Simulation summary

Calculations on TaAg₃Se₂S₂ (C2) with HSE06 yield a computed band gap E_g of 1.70 eV.

With the study of a defect (r2SCAN, against HSE06's band edges), we obtain for Bi on S's site in Ag2ZnIn2S5 (Cm) a mid-gap defect formation energy in the most favourable chemical-potential limit of 1.55 eV.

Calculations on the (100) Ta₂KTe₄ surface (C2/m) with r2SCAN yield a WF of 1.77 eV.

Calculations on Sn₂Sc₆O (Fm3̄m) with r2SCAN+rVV10 yield a shear modulus G of 47 GPa and an E-modulus of 120 GPa.

Calculations on L10 TiGa (P4/mmm) with LDA yield a mean atomic volume of 14.6 Å3/atom.

Calculations on WBi₆O₁₂ (R3̄) with r2SCAN yield a shear modulus G of 28 GPa and an E-modulus of 74 GPa.

With r2SCAN+rVV10, we obtain for the (0001) SeF₆ surface (R3̄) an E_vac − E_VBM of 10.95 eV.

Calculations on ximengite (BiPO₄) with HSE06 yield a net magnetization of 0.00 μB per atom.